When the [MoO(SO4)(OH)(H2O)3] species in an aqueous medium (distorted octahedral, doublet, ligand bound by 1 sulfuryl O; ligand, in any protonation state: sulfate) is calculated with B3LYP-D4/C-PCM with no outer waters, the bond distance between Mo and the ligand's sulfuryl O is 1.980 Å, the Mo–O_oxo distance is 1.675 Å, the bond distance between molybdenum and the hydroxyl oxygen is 1.896 Å, the d_min(Mo–OH2) is 2.126 Å and the max. molybdenum–water bond length r(Mo–Ow) is 2.312 Å.